Calculated properties

| Crystal | Method | Remark | Result |
|---|---|---|---|
| single Cu adatom on a 3% biaxially stretched Cu(110) surface | r2SCAN+rVV10 | not checked against measurements | adatom migration barrier for hopping in the most favorable direction 0.270 eV; E_d (hopping, second easiest direction) 1.287 eV; E_exch, barrier for swapping with a top-layer atom 0.398 eV |
| isolated Mo adatom on Ru(0001) whose top layer contains Ti at a fraction of 1/4 | PBEsol | not checked against measurements; the added element's arrangement is assumed | adatom migration barrier for hopping in the most favorable direction 1.575 eV |
| lone Cu adatom on two epitaxial Pd monolayers strained to the in-plane lattice of the underlying Mo(110) | RPBE | not checked against measurements; the adatom is partly embedded, or the surface buckles under it; probably depends on the cell's size; the added element's arrangement is assumed | adatom migration barrier for hopping in the most favorable direction 0.417 eV; E_exch, barrier for swapping with a top-layer atom 0.972 eV |
| a single Cu adatom on two layers of pseudomorphic Ta on W(110) | PBEsol | not checked against measurements; the added element's arrangement is assumed | adatom migration barrier for hopping in the most favorable direction 0.320 eV |
| isolated Cu adatom on Co(0001) whose top layer contains W at a fraction of 1/4 | RPBE | not checked against measurements; the added element's arrangement is assumed | adatom migration barrier for hopping in the most favorable direction 0.177 eV |
| single ruthenium atom on the (110) face of iridium | PBEsol | the same calculation in r2SCAN+rVV10 missed its lab check on barriers; functionals disagree on its spin | adatom migration barrier for hopping in the most favorable direction 0.798 eV; E_d (hopping, second easiest direction) 1.700 eV; E_exch, barrier for swapping with a top-layer atom 1.100 eV |
| isolated Rh adatom on the bare NiAl(110) surface | r2SCAN+rVV10 | this method missed its lab check on barriers | adatom migration barrier for hopping in the most favorable direction 0.486 eV |